Calculated properties

Ga2ZnPt3 (P4/mmm, No. 123) by HSE06 → electronic density of states near the Fermi level (within about 0.2 eV) 0.240 states/eV per atom
Al5ScN6 (P3m1, No. 156) by r2SCAN → a-axis lattice constant 3.162 Å, c 15.28 Å, D_calc 3.311 g/cm³, mean nearest-neighbour (NN) spacing 1.907 Å, distance from aluminum to the closest atom in its first coordination shell 1.882 Å, maximum first-shell Al–neighbour separation r_max 1.915 Å
ScGa2AlN4 (Pmm2) by PBEsol → calculated smallest direct gap 2.713 eV
Hf3MgC4 (Pm-3m, No. 221) by r2SCAN → D_calc 10.14 g/cm³, mean nearest-neighbour (NN) spacing 2.317 Å, a-axis lattice constant 4.635 Å, average nearest-neighbor distance at the 6-coordinate C site 2.317 Å
spinel Mg2GeO4, -1.5% uniaxial strain along [001] by r2SCAN → total energy per atom referenced to zero strain 1.614 meV per atom, σ_uniaxial (tensile > 0) -3.421 GPa
Cr3VMo2Nb2C4 (I4mm, No. 107) by AM05 (remark: doubtful: it includes the strain energy of another functional's geometry) → formation energy referenced to the P4mm phases of NbMoCr2C2 and NbMoV2C2 -13.66 meV per atom
PdPt4MgSb (P4/mmm, No. 123) by PBEsol (remark: without LO-TO splitting) → highest-frequency Γ mode without LO–TO splitting 277 cm⁻¹
Al2Na2Po3Te (Fmm2, No. 42) by PBEsol → formation energy -0.49 eV/atom
PtPd2Te3Se3 (R3, No. 146) by WC → formation energy -0.37 eV/atom
HgZnZr2Sc8 (I4/mmm, No. 139), -1% uniaxial strain along [110] by HSE06 → cell volume per atom 23.3 Å3/atom
SnAu2Zn (Fm-3m, No. 225), on the lattice of MgAu2Sn by HSE06 → electronic density of states near the Fermi level (within about 0.2 eV) 0.382 states/eV per atom, Fermi velocity averaged over the Fermi surface 12.80 10⁵ m/s
AlInAgMg (Cm, No. 8) by PBEsol+D3 (remark: doubtful: it includes the strain energy of another functional's geometry) → formation energy -0.09 eV/atom